First-principles data

## Mg4La4CdAg3In4 (P-43m)
PET-OMat-S (machine-learned potential) results
formation energy: -0.4 eV atom⁻¹

## lithium aluminum hydride (Li2AlH5) (P4/mmm)
r²SCAN+SOC results
formation energy: -0.1 eV atom⁻¹

## ordered Rb0.75K0.25InBiH (R3m)
HSE results
formation energy: -0.3 eV atom⁻¹

## rubidium thallium gold iodide (RbTlAu2I4) (I222)
GGA-PBEsol results
formation energy: -0.7 eV atom⁻¹

## Zr4C2NO (P-1)
SevenNet-l3i5 (machine-learned potential) results
formation energy: -1.5 eV atom⁻¹

## Ca5Pt4 (C2/m)
LDA results
remark: doubtful: it includes the strain energy of another functional's geometry
formation energy: -0.8 eV atom⁻¹

## yttrium lanthanum tantalum oxide (Y3La3Ta2O14) (C2)
MACE-MPA-0 (machine-learned potential) results
formation energy: -3.6 eV atom⁻¹

## Gd-Au-In compound Gd2Au2In (P4/mbm)
MACE-MPA-0 (machine-learned potential) results
formation energy: -0.8 eV atom⁻¹

## niobium(IV) sulfide (P63/mmc), started as P63/mmc
r²SCAN results
remark: doubtful: it includes the strain energy of another functional's geometry
formation energy: -1.2 eV atom⁻¹
experiment: NbS2 (phase not stated): formation enthalpy = -356 kJ/mol (298.15 K)

## zirconium scandium nitride (ZrSc3N4) (Pm-3m)
r²SCAN results
formation energy: -2.2 eV atom⁻¹

## titanium(II) selenide (P-6m2)
MS1 results
formation energy: -1.2 eV atom⁻¹
experiment: TiSe (phase not stated): formation enthalpy = -222 kJ/mol (298.15 K, provisional value, uncertainty 42 kJ/mol, phase homogeneity range uncertain, calorimetry)

## WCoNi2Ge2 (P4mm)
PET-OMat-S (machine-learned potential) results
formation energy: 0.0 eV atom⁻¹

## ordered PbMg0.5Zn0.5Se2 (Pm)
MS2 results
remark: doubtful: it includes the strain energy of another functional's geometry
formation energy: -0.6 eV atom⁻¹

## Rh-Cu-Al compound RhCuAl4 (C2/m)
HSE results
formation energy: -0.5 eV atom⁻¹

## Na2AlGaSSe3 (P1)
AM05 results
remark: doubtful: it includes the strain energy of another functional's geometry
formation energy: -1.0 eV atom⁻¹

## V-Mn-Pt-Al compound VMnPt4Al2 (P4mm)
HSE results
remark: doubtful: it includes the strain energy of another functional's geometry
formation energy: -1.0 eV atom⁻¹

## W-Ru-Ti compound W3Ru4Ti (I4/mmm)
PET-OMat-S (machine-learned potential) results
formation energy: 0.0 eV atom⁻¹

## titanium gallium fluoride (TiGaF6) (R-3)
SevenNet-0 (machine-learned potential) results
formation energy: -2.9 eV atom⁻¹

## Cd-Hf-Rh-Zn compound CdHfRh4Zn2 (P4/mmm)
LDA results
remark: doubtful: it includes the strain energy of another functional's geometry
formation energy: -0.6 eV atom⁻¹

## Ti-Ir-Al compound TiIr2Al5 (I4/mmm)
r²SCAN+rVV10 results
formation energy: -0.7 eV atom⁻¹

## ordered Fe2CoSi0.25Ge0.75 (P-43m)
r²SCAN-L results
remark: doubtful: it includes the strain energy of another functional's geometry
formation energy: -0.2 eV atom⁻¹

## LiSr2AgP2 (P-6m2)
SevenNet-0 (machine-learned potential) results
formation energy: -0.9 eV atom⁻¹

## Ir-Pt-Al compound IrPt2Al4 (C2/m)
SevenNet-0 (machine-learned potential) results
formation energy: -0.8 eV atom⁻¹

## Ag-Cu compound Ag9Cu (P4/m)
TPSS results
remark: doubtful: it includes the strain energy of another functional's geometry
formation energy: 0.0 eV atom⁻¹

## PdCo3GeSi3 (R3)
GGA-PBEsol results
formation energy: -0.5 eV atom⁻¹

## HgZn5Se4Te2 (P31m)
GGA-PBEsol results
formation energy: -0.5 eV atom⁻¹

## WMo2Si2C5 (P3m1)
GGA-PBEsol results
formation energy: 0.3 eV atom⁻¹

## Au2GaSn2 (Cmc21)
r²SCAN results
formation energy: -0.1 eV atom⁻¹

## calcium magnesium cobalt silicide (CaMgCo2Si2) (P-3m1)
RPA@PBEsol results
remark: doubtful: it includes the strain energy of another functional's geometry
formation energy: -0.3 eV atom⁻¹

## strontium scandium iron oxide (SrSc2FeO6) (R-3)
GGA-PBEsol results
formation energy: -2.7 eV atom⁻¹

## C10H8Cl2AgI2N2 (P-1)
rVV10 results
formation energy: -0.1 eV atom⁻¹

## Ta-Nb-W-Al compound TaNb2W3Al2 (C2)
r²SCAN+rVV10 results
remark: doubtful: it includes the strain energy of another functional's geometry
formation energy: -0.1 eV atom⁻¹